First-principles data

## R-Nb2O5 (C2/m), -1% uniaxial strain along [001]
HISS results
theoretical band gap: 4.44 eV
expt.: unstrained Nb2O5 (phase not stated): band gap = 3.48 eV

## MnFeInGa (Pmmm)
PBEsol+DMFT results
theoretical band gap: 0.00 eV

## LiLa2CuO2Se2 (P-4m2)
r²SCAN+D3(BJ)-ATM results
theoretical band gap: 2.29 eV

## Ag2ZnSiO4 (Pc), -1.5% biaxial strain parallel to (001)
revPBE0 results
theoretical band gap: 3.01 eV

## rubidium potassium zinc arsenide (RbKZn2As2) (P-3m1), fixed RbKZn2P2 cell
M06-SX results
theoretical band gap: 1.13 eV

## lithium calcium nitride (LiCaN) (Pnma)
rSCAN results
theoretical band gap: 1.82 eV

## CuSc2O (R3m), +3% biaxial strain in the (0001) plane, other dimensions held
LDA results
theoretical band gap: 0.00 eV

## Ga2AlBP4 (P3m1), +3% biaxial strain parallel to (10-10)
DSH results
theoretical band gap: 1.29 eV